At the r²SCAN + SOC + Boltzmann transport with a constant relaxation time level, SrNi5P3 (space group Cmcm) (r2SCAN structure, axes a < c < b) (remark: the same calculation in r2SCAN missed its lab check on Hall coefficients for a constant mean free path; a component's sign depends on the scattering that is assumed) shows a normal Hall coefficient at 295 K (low field along a, negative for n-type conduction) of 3.77 ×10⁻¹⁰ m³/C, an ordinary RH (B ∥ b, B → 0, 295 K) of 0.384 ×10⁻¹⁰ m³/C, an ordinary weak-field Hall coefficient at 295 K with the field along the c axis (negative for electron-like carriers) of 2.91 ×10⁻¹⁰ m³/C and a direction-averaged ordinary low-field Hall coefficient RH at 295 K (negative for electrons) of 2.35 ×10⁻¹⁰ m³/C.

According to r²SCAN + Boltzmann transport with a constant relaxation time, LuNiAl (space group P-62m, no. 189) (crystal structure from r2SCAN) (remark: this method missed its lab check on Hall coefficients for a constant mean free path; a component's sign depends on the scattering that is assumed; so anisotropic that a polycrystal's value can lie far from the mean) has a normal Hall coefficient at 295 K (low field along a, negative for n-type conduction) of 2.30 ×10⁻¹⁰ m³/C, an ordinary weak-field Hall coefficient at 295 K with the field along the c axis (negative for electron-like carriers) of 0.405 ×10⁻¹⁰ m³/C and a direction-averaged ordinary low-field Hall coefficient RH at 295 K (negative for electrons) of 1.67 ×10⁻¹⁰ m³/C.

According to PBEsol + Boltzmann transport with a constant mean free path, β-Ni3Sb (crystal structure from r2SCAN) (remark: the same calculation in r2SCAN missed its lab check; the lattice has imaginary phonons at 295 K in one or more functionals) has a low-field ordinary Hall constant at 295 K (positive if hole-like) of 0.119 ×10⁻¹⁰ m³/C.

According to HSE06 + Boltzmann transport with a constant relaxation time, Y3Cu4Sn4 (space group Immm) (r2SCAN structure, axes a < b < c) (remark: the same calculation in r2SCAN missed its lab check on Hall coefficients for a constant mean free path; so anisotropic that a polycrystal's value can lie far from the mean) has a normal Hall coefficient at 295 K (low field along a, negative for n-type conduction) of 5.73 ×10⁻¹⁰ m³/C, an ordinary RH (B ∥ b, B → 0, 295 K) of 2.50 ×10⁻¹⁰ m³/C, an ordinary weak-field Hall coefficient at 295 K with the field along the c axis (negative for electron-like carriers) of 12.9 ×10⁻¹⁰ m³/C and a direction-averaged ordinary low-field Hall coefficient RH at 295 K (negative for electrons) of 7.05 ×10⁻¹⁰ m³/C.